Computed values

| Crystal | System | Functional | Result |
|---|---|---|---|
| cubic CsO4Cl | +1.2% (111) biaxial strain | HSE06@PBE | calculated band gap E_g 7.2 eV |
| PtSe2 | sheet, +1% uniaxial strain in its plane, at right angles to a shortest lattice vector | GGA-PBEsol | E_vac − E_VBM 5.7 eV |